First-principles data

compound  space group  theory  bulk modulus [GPa]
monoclinic ZrPt$_{2}$S$_{4}$Se$_{2}$  Cm, monoclinic  rev-vdW-DF2  41
triclinic Cd$_{4}$Zn$_{2}$Se$_{2}$Te$_{3}$S  P1, triclinic  PET-MAD-S 1.6 (machine-learned potential)  47
hexagonal Sc$_{3}$Ru$_{2}$In$_{3}$  P$\bar{6}$2m, hexagonal  DFT (PBEsol)  103
tetragonal LaHfRh$_{2}$  P4/mmm, tetragonal  HSE06 hybrid DFT  129
Cs4CdHgBr2  Amm2  PET-MAD-S 1.6 (machine-learned potential)  8
monoclinic C$_{2}$HgN$_{2}$Te$_{2}$  P2$_{1}$/c, monoclinic  rVV10  15
hexagonal La$_{2}$PdAgGe$_{2}$  P$\bar{6}$m2, hexagonal  MACE-MPA-0 (machine-learned potential)  65
TiSi5C6  P3m1  HSE06 hybrid DFT  220
trigonal Ba$_{2}$SrSb$_{2}$  P$\bar{3}$m1, trigonal  DFT (PBEsol)  29
orthorhombic Ba$_{2}$Au$_{2}$Sn  Immm, orthorhombic  HSE06 hybrid DFT  42
tetragonal Sc$_{2}$InYN$_{4}$  P4mm, tetragonal  PET-OMAD-S+D3(BJ) (machine-learned potential)  192
orthorhombic Al$_{3}$Ga$_{2}$N$_{4}$P  Imm2, orthorhombic  DFT (PBEsol)  159